Calculations on LiCa7Mn8Te8O48 (space group P312, no. 149) with r2SCAN+U yield an atomic volume of 12.3 Å3/atom.
With r2SCAN+U+rVV10, we obtain for HfV3OF17 (space group Pc, no. 7) an atomic volume of 12.5 Å3/atom.
With r2SCAN+U, we obtain for Ti3Re2O10 (space group P42/mnm, no. 136) an atomic volume of 10.7 Å3/atom.
With r2SCANh, we obtain for ZnGa14GeN16 (space group Pmm2) an atomic volume of 11.3 Å3/atom.
With r2SCAN, we obtain for Ti3V2Si3 (space group P63/mcm, no. 193) an atomic volume of 14.3 Å3/atom.
With r2SCAN+U, we obtain for Ni2Sc2O7 (space group Fd-3m, no. 227) an atomic volume of 9.6 Å3/atom.
Calculations on Ni8Rh4SnSb8Te7 (space group P3m1, no. 156) (no spin) with r2SCAN yield an atomic volume of 20.9 Å3/atom.
Calculations on Y2ZrN3 (space group P63/mmc, no. 194) with r2SCAN yield an atomic volume of 13.7 Å3/atom.
Calculations on CaNd4Sb4Te (space group I4/mmm, no. 139) with r2SCAN yield an atomic volume of 32.8 Å3/atom.
With r2SCAN+rVV10, we obtain for Ba40RuBi16O15 (space group I4mm, no. 107) an atomic volume of 34.0 Å3/atom.
Calculations on IrZn2Al4 (space group Cmcm) with r2SCAN yield an atomic volume of 15.2 Å3/atom.
With r2SCAN+rVV10, we obtain for Ag2SnTe2Se (space group Cmc21, no. 36) an atomic volume of 31.1 Å3/atom.
With r2SCAN+rVV10, we obtain for PdTeS (space group P3m1, no. 156) an atomic volume of 20.4 Å3/atom.
With r2SCAN, we obtain for Ti2Pt3AlGe3 (space group P3m1, no. 156) an atomic volume of 17.5 Å3/atom.
Calculations on TiFe2Co2Ni (space group P4/nmm, no. 129) with r2SCAN yield an atomic volume of 12.1 Å3/atom.
Calculations on La7Ni8InO16(O2)8 (space group P1, no. 1) with r2SCAN+U yield an atomic volume of 12.7 Å3/atom.